First-principles data

1. Sr₂Sn₃O₈ (C2/m): r²SCAN crystal density 5.636 g/cc, mean nearest-neighbour (NN) spacing 2.122 angstrom, a 11.93 angstrom, cell parameter along the b axis 6.432 angstrom, unit cell dimension c 5.405 angstrom, β angle of the conventional unit cell 110.4 deg